Simulation summary

Crystal  Symmetry  Case  Functional  Remark  Result
Sr4ZnIn3  P4/mmm  (110) facet, thickness t = 5.6 Å  DFT (PBEsol)  -  work function φ 2.76 eV
CaRuGa2  R-3m  Ir_Ru, 1 of 8 replaced  DFT (LDA)  -  mean density of states in a window of roughly ±0.4 eV centred on EF 0.470 states/eV per atom
Mg3ZnIn  C2/m  (001) facet, thickness t = 9.3 Å  DFT (r2SCAN)  -  work function φ 4.24 eV
IrIn6  P4/mmm  Mg substituting for In (site 1 of 3), 1 in 24  hybrid DFT (HSE06)  -  mean density of states in a window of roughly ±0.4 eV centred on EF 0.355 states/eV per atom
ordered CaMg1.5Zn0.5  R-3m  neutral O_i, simulation box of 24 atoms  PBEsol+U  -  mean density of states in a window of roughly ±0.4 eV centred on EF 0.595 states/eV per atom
RbNa2Bi  Fm-3m  (110) surface, 16.9 Å film  hybrid DFT (HSE06)  -  ionization potential (IP) 2.92 eV
Cu5Ag4  I4/mmm  -  DFT (r2SCAN)  -  mean density of states in a window of roughly ±0.4 eV centred on EF 0.267 states/eV per atom
Ga5AlAs5Sb  Cm  P_Sb, 1 of 4 replaced  DFT (r2SCAN)  -  substitutional energy -0.76 eV
CsZnBr3  C2/m  (001) facet, thickness t = 5.8 Å  GAM  -  electron affinity χ 2.27 eV
ScTiN  Pnma  (100) facet, thickness t = 8.0 Å  r²SCAN+D3(BJ)  doubtful: the cells may differ in a second way, such as a distortion that only some of them made, so their differences needn't come from the stated change  work function φ 3.22 eV
Ni7Ag2  P-31m  neutral V_Ni (next to 6 Ag and 6 Ni), simulation box of 27 atoms  DFT (PBEsol)  -  average nearest-neighbor outward relaxation at the defect site 0.000 Å; largest atomic shift in the host crystal 0.033 Å
Sr3Ca2Sb3  P6_3/mcm  -  r²SCAN+SOC  -  mean density of states in a window of roughly ±0.4 eV centred on EF 0.286 states/eV per atom